Computed values

According to CCSD(T)//ωB97X-D3(BJ), the CF₃⁺ + CH₂F + 2e⁻ channel in electron ionization of gas-phase CH₂FCF₃ (parent molecule: 1,1,1,2-tetrafluoroethane) has a thermochemical threshold energy at 0 K of 13.22 eV.